(101)-oriented alpha-cristobalite SiO2 with 4.9 Q3 Si-OH surface sites per nm², band of the bend of OH bonded to Si and Sn (one mode per cell) at the reacting site after the step Sn-O-H* + HfCl4 → Sn-O-HfCl3* + HCl (earlier: SnCl4 binds at O-H and loses Cl as HCl, then H2O replaces the grafted group's Cl with OH, releasing HCl (three times)), cell covering 1.6 square nanometres
functional: GGA-PBEsol
remark: not checked against measurements; the product may have lower forms; rough, from few k-points
I_IR per cell (in-plane, x + y): 140 km/mol